Calculated properties

Calculations on Ni on Al's site in wurtzite AlN [P63mc] (charge -1, spin 1, about Cs symmetry, nucleus: Al with 4 N at 1.86 to 1.90 Å, 3.04 Å from the atom with the most spin) with DD-PBE0 on HSE06 geometries (remark: the isotropic part lacks core polarization) yield an isotropic hyperfine parameter a for ²⁷Al of 3.07 MHz and a ²⁷Al dipolar hyperfine coupling b (A∥ = a_iso + 2b) of 0.69 MHz.